Computed values

Within r2SCAN+U, trigonal Nb$_{2}$CrBa$_{3}$O$_{9}$ in P$\bar{3}$m1, no. 164 (at a temperature of 300 K) is found to have a frequency ω at which the normalized cumulative κ$_{L}$ of 100 nm grains reaches 50% of 91 1/cm and a frequency ω at which the normalized cumulative κ$_{L}$ of 100 nm grains reaches 90% of 349 1/cm.
Within r2SCAN+rVV10, rhombohedral SnIn$_{4}$Se$_{8}$ in R3m, no. 160 (at a temperature of 300 K) is found to have a frequency ω at which the normalized cumulative κ$_{L}$ of 100 nm grains reaches 50% of 30 1/cm and a frequency ω at which the normalized cumulative κ$_{L}$ of 100 nm grains reaches 90% of 93 1/cm.
Within r²SCAN, cuspidine-type Ga$_{2}$Gd$_{4}$O$_{9}$ (at a temperature of 300 K) is found to have a frequency ω at which the normalized cumulative κ$_{L}$ of 100 nm grains reaches 50% of 45 1/cm and a frequency ω at which the normalized cumulative κ$_{L}$ of 100 nm grains reaches 90% of 124 1/cm.
Within r²SCAN, monoclinic Na$_{2}$Er$_{2}$O$_{7}$B$_{2}$ in P2$_{1}$/c, no. 14 (at a temperature of 300 K) is found to have a frequency ω at which the normalized cumulative κ$_{L}$ of 100 nm grains reaches 50% of 53 1/cm and a frequency ω at which the normalized cumulative κ$_{L}$ of 100 nm grains reaches 90% of 201 1/cm.
tetragonal dicopper oxide in I4$_{1}$/amd, no. 141 (at a temperature of 300 K) was studied in r²SCAN, where its frequency ω at which the normalized cumulative κ$_{L}$ of 100 nm grains reaches 50% equals 122 1/cm and its frequency ω at which the normalized cumulative κ$_{L}$ of 100 nm grains reaches 90% equals 287 1/cm.
trigonal ZnBa$_{3}$Sb$_{2}$O$_{9}$ in P$\bar{3}$m1, no. 164 (at a temperature of 600 K) was studied in r²SCAN, where its frequency ω at which the normalized cumulative κ$_{L}$ of 100 nm grains reaches 50% equals 74 1/cm and its frequency ω at which the normalized cumulative κ$_{L}$ of 100 nm grains reaches 90% equals 279 1/cm.
rhombohedral HfIn$_{2}$MgO$_{6}$ in R3, no. 146 (at a temperature of 600 K) was studied in r²SCAN, where its frequency ω at which the normalized cumulative κ$_{L}$ of 100 nm grains reaches 50% equals 67 1/cm and its frequency ω at which the normalized cumulative κ$_{L}$ of 100 nm grains reaches 90% equals 169 1/cm.
Within r²SCAN, La2YAgS5 in Cmc21 (at 300 K) is found to have a frequency ω at which the normalized cumulative κ$_{L}$ of 100 nm grains reaches 50% of 75 1/cm and a frequency ω at which the normalized cumulative κ$_{L}$ of 100 nm grains reaches 90% of 144 1/cm.